Computed values

DFT (r2SCAN) gives Ca3 S1 Se2 (Immm) a total magnetic moment per atom of 0.00 Bohr magnetons per atom.
r²SCANh gives N16 Ti7 Zn8 Zr1 (P1) a total magnetic moment per atom of 0.00 Bohr magnetons per atom.
r²SCAN+rVV10 gives Hf1 O5 Te1 (C2/c) a total magnetic moment per atom of 0.00 Bohr magnetons per atom.
PBE0 predicts that Ca24 Hf3 O32 Ru1 (Pm-3m) (remark: the magnetic order is undecided) has a total magnetic moment per atom of 0.03 Bohr magnetons per atom.
r²SCAN+rVV10 predicts that Ba1 Cu2 Ge1 Se4 (P3_121) has a total magnetic moment per atom of 0.00 Bohr magnetons per atom.
hybrid DFT (HSE06) gives MgCdS2 (P-4m2) a total magnetic moment per atom of 0.00 Bohr magnetons per atom.
DFT (r2SCAN) gives Ge1 Pd4 (Cmmm) a total magnetic moment per atom of 0.00 Bohr magnetons per atom.
r²SCAN+rVV10 gives Ga6 La1 Pt4 (P-6m2) a total magnetic moment per atom of 0.00 Bohr magnetons per atom.
r²SCAN+U predicts that Dy1 Mn2 O5 (Pbam) (remark: 4f moments left out) has a total magnetic moment per atom of 0.00 Bohr magnetons per atom.
HSEsol gives Br24 Ca1 Cs16 Hg7 I8 (Cm) a total magnetic moment per atom of 0.00 Bohr magnetons per atom.
DFT (r2SCAN) gives Mo1 Sc1 Si1 (P-62m) (remark: the magnetic order is undecided) a total magnetic moment per atom of 0.24 Bohr magnetons per atom.
r²SCAN+U gives Mn2TeO6 (P42/mnm) a total magnetic moment per atom of 0.00 Bohr magnetons per atom.
DFT (r2SCAN) predicts that Mn1 Pd7 (Fm-3m) has a total magnetic moment per atom of 0.81 Bohr magnetons per atom.
DFT (r2SCAN) gives Ga1 In1 Se1 Si1 Te1 (P3m1) a total magnetic moment per atom of 0.00 Bohr magnetons per atom.
DFT (r2SCAN) gives Fe8 Nb3 Pt1 (R3m) a total magnetic moment per atom of 1.42 Bohr magnetons per atom.
DFT (r2SCAN) gives Hf3P (I-4) a total magnetic moment per atom of 0.00 Bohr magnetons per atom.